DFT results

With r²SCAN, we obtain for Ti2Fe3Pt4 (C2/m, no. 12) an avg. Bader vol. (Ti) of 9.1 Å^3, an avg. Bader vol. (Fe) of 11.5 Å^3 and an avg. Bader vol. (Pt) of 19.0 Å^3.
Calculations on NaNp2F8 (P-1, no. 2) with r2SCAN+U yield a magnetization M of 0.6 μ_B/atom.
Calculations on Ti3Ni3Ge2Si (P-62m) with HSE06 yield a theoretical band gap Eg of 0.0 eV.
Calculations on BaPd4Zn8 (I4/mmm) with r²SCAN yield a Ba-5d N(EF) per eV per Ba atom of 0.88, a Pd-4d N(EF) per eV per Pd atom of 0.18 and a Zn-3d N(EF) per eV per Zn atom of 0.008.